Simulation summary

According to r2SCAN, Mg2In [P-62m] has a formation enthalpy of -0.13 eV atom⁻¹.
At the r2SCAN level, LiRh3Zn4 [I4/mmm] shows a formation enthalpy of -0.47 eV atom⁻¹.
According to r2SCAN, CaYHfCu4Ge4 [Imm2] has a formation enthalpy of -0.54 eV atom⁻¹.
According to HSE06+D3, ZrSeS [P3m1] has a formation enthalpy of -1.64 eV atom⁻¹.
According to PBEsol, Hf2Al3C4 [P63/mmc] has a formation enthalpy of -0.52 eV atom⁻¹.
According to r²SCAN+U, CaCuF4 [I4/mcm] has a formation enthalpy of -3.09 eV atom⁻¹.
According to r2SCAN, yttrium sulfofluoride [Cmcm] has a formation enthalpy of -3.32 eV atom⁻¹.
At the HSE06 level, La2NbO5 [Pnma] shows a formation enthalpy of -3.25 eV atom⁻¹.
According to r2SCAN, CaNiAl4 [Cmcm] has a formation enthalpy of -0.43 eV atom⁻¹.
According to r2SCAN, Ca2Pd6Sb [R-3m] has a formation enthalpy of -0.68 eV atom⁻¹.
At the r2SCAN level, Y3CoAl3 [C2/m] shows a formation enthalpy of -0.40 eV atom⁻¹.
At the r²SCAN+U level, Pb2MnTeO6 [C2/m] shows a formation enthalpy of -1.50 eV atom⁻¹.
According to r²SCAN+rVV10, Mn3(PO4)2 [P21/c] has a formation enthalpy of -2.35 eV atom⁻¹. In experiments on Mn3(PO4)2 (amorphous), the formation enthalpy is -737.5 kcal/mol, or -2.46 eV/atom (amorphous or colloidal precipitate).
At the HSE06 level, CdAlAsSe [R3m] shows a formation enthalpy of -0.67 eV atom⁻¹.
According to r²SCAN+rVV10, RbNa3Tl [Cmmm] has a formation enthalpy of -0.04 eV atom⁻¹.
According to r2SCAN, TiIrZn2 [Fm-3m] has a formation enthalpy of -0.42 eV atom⁻¹.